Simulation summary

AlCoMn₂ (space group F-43m, cubic), W_Co, site fraction 1/8 | MACE-MPA-0 (machine-learned potential) | substitutional energy: 1.18 eV
MnRbKF₅ (space group Pmmm, orthorhombic) | GGA-PBEsol | volume per atom: 17.8 Å³ per atom